With LAK on r²SCAN geometries, we obtain for an O atom (bonded to 4 In at 2.10 to 2.37 Å) in amorphous 10:1:1 indium-gallium-zinc oxide (pristine structure from quench run 7) (remark: such values missed their lab check; a learned potential made the glass) a quadrupole coupling C_Q of ¹⁷O of 1.91 MHz. Calculations on an O atom (bonded to 3 In and 1 Zn at 2.07 to 2.29 Å) in amorphous 5:1:3 indium-gallium-zinc oxide (pristine structure from quench run 6) with LAK on r²SCAN geometries (remark: such values missed their lab check; a learned potential made the glass) yield a quadrupole coupling C_Q of ¹⁷O of 3.55 MHz. Calculations on an O atom (bonded to 3 In and 1 Zn; 2.95 Å from the defect) at an O vacancy with one H 2.7 Å away (charge -1; as H on metal; the missing O was bonded to 3 In and 1 Zn; the metals nearest to the vacant site are In at 1.5 Å, In at 2.1 Å, Zn at 2.2 Å, In at 2.4 Å and In at 3.7 Å) in amorphous In-Zn oxide (In:Zn = 2:1) with DFT (r2SCAN) (remark: such values missed their lab check; a learned potential made the glass; it may ionize in a larger cell; metals trap two of the electrons, and in HSE06 such forms are almost never as stable as charge +1) yield a quadrupole coupling C_Q of ¹⁷O of 2.50 MHz and a field-gradient asymmetry η of 0.47. Calculations on an O atom (bonded to 2 Ga and 1 Zn; 3.22 Å from the defect) at interstitial H (charge +1; as a hydroxyl; nearest metals Ga at 2.3 Å, Zn at 2.5 Å, Zn at 2.5 Å, Ga at 2.9 Å and Ga at 3.1 Å) in amorphous GaZnO_x (Ga/Zn = 2/1) with HSE06 on r²SCAN geometries (remark: such values missed their lab check; a learned potential made the glass) yield a quadrupole coupling C_Q of ¹⁷O of 5.88 MHz. Calculations on an O atom (bonded to 3 In and 1 Ga; 2.89 Å from the defect) at an O vacancy (charge 0; the missing O was bonded to 2 In and 1 Ga; nearest metals Ga at 1.6 Å, In at 1.9 Å, In at 2.6 Å, Ga at 3.1 Å and In at 3.6 Å) in amorphous InGaO_x (In/Ga = 2/1) with HSE06 on r²SCAN geometries (remark: such values missed their lab check; a learned potential made the glass) yield a quadrupole coupling C_Q of ¹⁷O of -3.01 MHz. With LAK on r²SCAN geometries, we obtain for an O atom (bonded to 4 Zn; 3.79 Å from the defect) at interstitial H (charge -1; as a hydroxyl; nearest metals Zn at 2.2 Å, Zn at 2.4 Å, Zn at 2.4 Å, Zn at 2.4 Å and Zn at 2.8 Å) in amorphous Ga-Zn oxide (Ga:Zn = 1:5) (remark: such values missed their lab check; a learned potential made the glass; it may ionize in a larger cell; metals trap two of the electrons, and in HSE06 such forms are almost never as stable as charge +1; includes a lasting rearrangement of the glass) a quadrupole coupling C_Q of ¹⁷O of -1.58 MHz. Calculations on an O atom (of a hydroxyl; neighbours Ga at 1.94 Å (which has 4 O), In at 2.28 Å (6 O), In at 2.40 Å (4 O); H at 1.004 Å; 1.0 Å from the defect) at interstitial H (charge -1; as a hydroxyl; nearest metals Ga at 2.3 Å, Ga at 2.6 Å, In at 2.6 Å, Ga at 2.6 Å and In at 2.7 Å) in amorphous In-Ga oxide (In:Ga = 1:1) with HSE06 on r²SCAN geometries (remark: such values missed their lab check; a learned potential made the glass; metals trap two of the electrons, and in HSE06 such forms are almost never as stable as charge +1; includes a lasting rearrangement of the glass; the sign means little, as η is near 1) yield a quadrupole coupling C_Q of ¹⁷O of -3.94 MHz and a field-gradient asymmetry η of 0.94. Calculations on an O atom (bonded to 1 In, 1 Ga and 1 Zn; 2.66 Å from the defect) at an O vacancy with one H 2.4 Å away (charge -1; as H on metal; the missing O was bonded to 1 In, 1 Ga and 2 Zn; the metals nearest to the vacant site are In at 1.7 Å, In at 1.9 Å, Ga at 2.5 Å, In at 2.5 Å and In at 3.4 Å) in amorphous 3:2:1 indium-gallium-zinc oxide with DFT (r2SCAN) (remark: such values missed their lab check; a learned potential made the glass; it may ionize in a larger cell; metals trap two of the electrons, and in HSE06 such forms are almost never as stable as charge +1) yield a quadrupole coupling C_Q of ¹⁷O of -4.49 MHz and a field-gradient asymmetry η of 0.71. With LAK on r²SCAN geometries, we obtain for an O atom (bonded to 3 In and 1 Ga at 1.99 to 2.18 Å) in amorphous 2:3:1 indium-gallium-zinc oxide (pristine structure from quench run 5) (remark: such values missed their lab check; a learned potential made the glass) a quadrupole coupling C_Q of ¹⁷O of 0.81 MHz. With LAK on r²SCAN geometries, we obtain for an O atom (bonded to 2 Ga and 1 Zn; 2.87 Å from the defect) at interstitial H (charge -1; as a hydroxyl; nearest metals Ga at 2.3 Å, Ga at 2.4 Å, Ga at 2.4 Å, Zn at 2.7 Å and Ga at 3.1 Å) in amorphous GaZnO_x (Ga/Zn = 5/1) (remark: such values missed their lab check; a learned potential made the glass; metals trap two of the electrons; includes a lasting rearrangement of the glass) a quadrupole coupling C_Q of ¹⁷O of 5.14 MHz. With DFT (r2SCAN), we obtain for an O atom (bonded to 1 In, 1 Ga and 2 Zn; to 1 Ga and 2 Zn without the defect; 3.33 Å from the defect) at interstitial H (charge -1; as a hydroxyl; nearest metals Zn at 2.4 Å, Ga at 2.6 Å, Zn at 2.6 Å, Ga at 2.7 Å and Zn at 2.8 Å) in amorphous 1:1:4 indium-gallium-zinc oxide (remark: such values missed their lab check; a learned potential made the glass; the structure isn't a minimum in HSE06; it may ionize in a larger cell; metals trap two of the electrons, and in HSE06 such forms are almost never as stable as charge +1; includes a lasting rearrangement of the glass) a quadrupole coupling C_Q of ¹⁷O of -2.82 MHz and a field-gradient asymmetry η of 0.50. With LAK on r²SCAN geometries, we obtain for an O atom (bonded to 1 In and 2 Zn; 2.94 Å from the defect) at interstitial H (charge +1; as a hydroxyl; nearest metals Zn at 2.2 Å, In at 2.5 Å, In at 2.7 Å, Zn at 2.8 Å and Zn at 2.9 Å) in amorphous InZnO_x (In/Zn = 1/2) (remark: such values missed their lab check; a learned potential made the glass) a quadrupole coupling C_Q of ¹⁷O of 3.61 MHz. With r²SCAN with semicore states, we obtain for an O atom (bonded to 1 In, 1 Ga and 1 Zn at 1.80 to 2.07 Å) in amorphous In-Ga-Zn oxide (In:Ga:Zn = 5:1:6) (defect-free, quenched sample 7) (remark: such values missed their lab check; a learned potential made the glass) a quadrupole coupling C_Q of ¹⁷O of 4.95 MHz. With LAK on r²SCAN geometries, we obtain for an O atom (bonded to 1 Ga and 2 Zn; 3.18 Å from the defect) at an O vacancy (charge 0; the missing O was bonded to 2 Ga and 1 Zn; nearest metals Zn at 1.5 Å, Ga at 1.8 Å, Ga at 2.1 Å, Zn at 3.1 Å and Zn at 3.3 Å) in amorphous In-Ga-Zn oxide (In:Ga:Zn = 1:1:2) (remark: such values missed their lab check; a learned potential made the glass; includes a lasting rearrangement of the glass) a quadrupole coupling C_Q of ¹⁷O of 4.26 MHz. With DFT (r2SCAN), we obtain for an O atom (bonded to 3 Ga; 2.78 Å from the defect) at an O vacancy holding one H (charge +1; as H on metal; the missing O was bonded to 3 Ga; nearest metals Ga at 1.5 Å, Ga at 1.9 Å, Ga at 3.4 Å, Ga at 3.6 Å and Ga at 3.6 Å) in amorphous In-Ga oxide (In:Ga = 1:5) (remark: such values missed their lab check; a learned potential made the glass; includes a lasting rearrangement of the glass) a quadrupole coupling C_Q of ¹⁷O of 5.42 MHz and a field-gradient asymmetry η of 0.46. Calculations on an O atom (bonded to 1 In and 3 Zn; 2.16 Å from the defect) at an O vacancy (charge +2; the missing O was bonded to 3 In and 1 Zn; nearest metals In at 2.2 Å, Zn at 2.4 Å, In at 2.4 Å, In at 2.5 Å and Zn at 2.8 Å) in amorphous In-Ga-Zn oxide (In:Ga:Zn = 2:1:3) with HSE06 on r²SCAN geometries (remark: such values missed their lab check; a learned potential made the glass) yield a quadrupole coupling C_Q of ¹⁷O of 2.26 MHz. With LAK on r²SCAN geometries, we obtain for an O atom (bonded to 4 In; 2.68 Å from the defect) at an O vacancy holding two H (charge 0; as two H on metals; the missing O was bonded to 3 In; nearest metals In at 2.1 Å, In at 2.2 Å, In at 2.2 Å, In at 3.0 Å and In at 3.4 Å) in amorphous 4:1:1 indium-gallium-zinc oxide (remark: such values missed their lab check; a learned potential made the glass) a quadrupole coupling C_Q of ¹⁷O of 1.95 MHz. With LAK on r²SCAN geometries, we obtain for an O atom (bonded to 1 In and 2 Ga; 2.95 Å from the defect) at an O vacancy holding one H (charge -1; as H on metal; the missing O was bonded to 1 In, 1 Ga and 1 Zn; nearest metals Ga at 1.5 Å, In at 1.8 Å, Zn at 2.3 Å, In at 3.4 Å and Ga at 3.6 Å) in amorphous 1:4:1 indium-gallium-zinc oxide (remark: such values missed their lab check; a learned potential made the glass; metals trap two of the electrons, and in HSE06 such forms are almost never as stable as charge +1) a quadrupole coupling C_Q of ¹⁷O of 4.42 MHz. Calculations on an O atom (bonded to 1 In and 2 Ga at 1.86 to 2.08 Å) in amorphous In-Ga-Zn oxide (In:Ga:Zn = 3:1:1) (defect-free, quenched sample 8) with r²SCAN with semicore states (remark: such values missed their lab check; a learned potential made the glass) yield a quadrupole coupling C_Q of ¹⁷O of 6.11 MHz. Calculations on an O atom (bonded to 1 In and 2 Ga; 2.71 Å from the defect) at interstitial H (charge -1; as H on metal; nearest metals Ga at 1.7 Å, Ga at 1.9 Å, In at 3.3 Å, Ga at 3.4 Å and Ga at 3.4 Å) in amorphous InGaO_x (In/Ga = 1/2) with DFT (r2SCAN) (remark: such values missed their lab check; a learned potential made the glass; usually not the lowest form at this charge) yield a quadrupole coupling C_Q of ¹⁷O of 4.72 MHz and a field-gradient asymmetry η of 0.54. With HSE06 on r²SCAN geometries, we obtain for an O atom (bonded to 2 In and 2 Zn; 2.90 Å from the defect) at interstitial H (charge +1; as a hydroxyl; nearest metals Zn at 2.5 Å, Zn at 2.5 Å, Zn at 2.5 Å, In at 2.7 Å and In at 2.8 Å) in amorphous InZnO_x (In/Zn = 1/1) (remark: such values missed their lab check; a learned potential made the glass; includes a lasting rearrangement of the glass) a quadrupole coupling C_Q of ¹⁷O of 1.68 MHz. With DFT (r2SCAN), we obtain for an O atom (bonded to 3 Ga; 3.21 Å from the defect) at interstitial H (charge +1; as a hydroxyl; nearest metals Ga at 2.5 Å, Ga at 2.5 Å, Ga at 2.7 Å, Ga at 2.9 Å and Ga at 3.1 Å) in non-crystalline Ga$_2$O$_3$ (remark: such values missed their lab check; a learned potential made the glass) a quadrupole coupling C_Q of ¹⁷O of 6.29 MHz and a field-gradient asymmetry η of 0.30. With HSE06 on r²SCAN geometries, we obtain for an O atom (bonded to 2 Ga and 1 Zn; 3.52 Å from the defect) at an O vacancy (charge 0; the missing O was bonded to 4 Zn; nearest metals Zn at 1.6 Å, Zn at 1.8 Å, Zn at 1.8 Å, Zn at 2.9 Å and Zn at 3.1 Å) in amorphous 1:3:6 indium-gallium-zinc oxide (remark: such values missed their lab check; a learned potential made the glass) a quadrupole coupling C_Q of ¹⁷O of 5.46 MHz. Calculations on an O atom (bonded to 2 Ga and 2 Zn; 3.65 Å from the defect) at interstitial H (charge -1; as a hydroxyl; nearest metals Zn at 2.4 Å, Zn at 2.4 Å, Zn at 2.4 Å, Zn at 2.7 Å and Ga at 2.9 Å) in amorphous GaZnO_x (Ga/Zn = 1/2) with LAK on r²SCAN geometries (remark: such values missed their lab check; a learned potential made the glass; it may ionize in a larger cell; metals trap two of the electrons, and in HSE06 such forms are almost never as stable as charge +1; includes a lasting rearrangement of the glass) yield a quadrupole coupling C_Q of ¹⁷O of 2.55 MHz.